DFT results

An ordered monolayer of the carboxylic acid C19H38O2 (R-COOH → RCOO* + ½ H2, R = octadecyl) on clean NiAl(110) surface was studied in BEEF-vdW on rev-vdW-DF2 geometries (remark: not checked against measurements; a small difference, which magnifies errors), where its incremental reaction energy per added molecule (3.46 → 4.33 nm⁻², negative if exothermic) equals -2.4 eV. Within rev-vdW-DF2, an ordered monolayer of the sulfonic acid C10H5F17O3S (R-SO3H → RSO3* + H*, R = 1H,1H,2H,2H-perfluorodecyl, H* on a surface anion) on clean GaN(10-10) surface (remark: not checked against measurements; a small difference, which magnifies errors) is found to have an incremental reaction energy per added molecule (2.03 → 2.43 nm⁻², negative if exothermic) of -4.1 eV and an incremental reaction energy per added molecule (2.43 → 3.04 nm⁻², negative if exothermic) of -4.9 eV. An ordered monolayer of the phosphonic acid C4H11O3P (R-PO(OH)2 → RPO3H* + H*, R = butyl, H* on a surface anion) on pristine (110) surface of rutile TiO$_2$ was studied in BEEF-vdW on rev-vdW-DF2 geometries (remark: not checked against measurements; sensitive to the slab's thickness; a small difference, which magnifies errors; at one density or more, not every molecule is bonded to the surface; at one density or more, protons moved, so the layer isn't quite the equation's product), where its incremental reaction energy per added molecule (3.49 → 5.23 nm⁻², negative if exothermic) equals -0.6 eV. An ordered monolayer of the phosphonic acid C6H6F9O3P (R-PO(OH)2 → RPO3H* + H*, R = 1H,1H,2H,2H-perfluorohexyl, H* on a surface anion) on bare monoclinic WO$_3$(001) substrate was studied in rev-vdW-DF2 (remark: not checked against measurements; a small difference, which magnifies errors; at one density or more, protons moved, so the layer isn't quite the equation's product), where its incremental reaction energy per added molecule (1.84 → 3.69 nm⁻², negative if exothermic) equals -2.3 eV.